DFT results

crystal  space group  case  functional  remark  result
monoclinic V3Mn3Sn2  Pm, no. 6  +2% uniaxial strain along [010], other dimensions held  PBEsol  doubtful  average nearest-neighbor distance 2.417 Å; shortest V–neighbor distance in the first coordination shell 2.263 Å; maximum distance from V to its first-shell neighbors 3.089 Å
orthorhombic CdSeO3  Pnma, no. 62  +2.25% shear strain between [010] and [100]  PBEsol  -  average nearest-neighbor distance 1.843 Å; shortest Se–neighbor distance in the first coordination shell 1.728 Å; maximum distance from Se to its first-shell neighbors 1.743 Å
monoclinic TiW2NbO8  P2/m, no. 10  +3% biaxial strain in the (010) plane, other dimensions held  PBEsol  -  average nearest-neighbor distance 2.013 Å; shortest Ti–neighbor distance in the first coordination shell 1.993 Å; maximum distance from Ti to its first-shell neighbors 2.098 Å
Pd4GeSi  P-6m2  on the lattice of Ni4GeSi  PBE  -  average nearest-neighbor distance 2.362 Å; first-shell ⟨d⟩ at the Pd site 2.563 Å
TiVSnS6  -  two-dimensional (2D) nanosheet, -2% biaxial strain in its plane  PBEsol  -  average nearest-neighbor distance 2.374 Å; height difference Δz between the highest and lowest atoms 3.027 Å; shortest Ti–neighbor distance in the first coordination shell 2.385 Å; maximum distance from Ti to its first-shell neighbors 2.417 Å
rhombohedral Cd4ZnS3Se2  R3m, no. 160  +2.4% biaxial strain in the (0001) plane, other dimensions held  r²SCAN  -  average nearest-neighbor distance 2.561 Å; shortest Se–neighbor distance in the first coordination shell 2.467 Å; maximum distance from Se to its first-shell neighbors 2.673 Å
monoclinic HfO2  P21/c  +1.8% shear strain between [001] and [010]  PBE  -  average nearest-neighbor distance 2.079 Å; shortest Hf–neighbor distance in the first coordination shell 2.042 Å; maximum distance from Hf to its first-shell neighbors 2.283 Å
hexagonal SrPtAs  P63/mmc, no. 194  -3.6% uniaxial strain along [1-100], other dimensions held  PBE  -  average nearest-neighbor distance 2.712 Å; shortest As–neighbor distance in the first coordination shell 2.426 Å; maximum distance from As to its first-shell neighbors 2.441 Å
trigonal PdTeSe  P3m1, no. 156  +2% biaxial strain in the (11-20) plane, other dimensions held  PBE+D3(BJ)  -  average nearest-neighbor distance 2.625 Å; shortest Te–neighbor distance in the first coordination shell 2.666 Å; maximum distance from Te to its first-shell neighbors 2.678 Å
monoclinic SnCd3Se3Te  Pm, no. 6  on the lattice of SnGe3Se3Te  rev-vdW-DF2  -  average nearest-neighbor distance 2.793 Å; mean bond length between the Cd site and its 3 nearest neighbours 2.842 Å
orthorhombic ordered NiP0.5As0.5  Amm2, no. 38  -1.5% biaxial strain in the (001) plane, other dimensions held  PBEsol  -  average nearest-neighbor distance 2.302 Å; shortest P–neighbor distance in the first coordination shell 2.251 Å; maximum distance from P to its first-shell neighbors 2.347 Å
C  -  sheet, +1.2% biaxial strain in its plane  PBE  -  average nearest-neighbor distance 1.441 Å; height difference Δz between the highest and lowest atoms 0.000 Å; shortest C–neighbor distance in the first coordination shell 1.441 Å; maximum distance from C to its first-shell neighbors 1.441 Å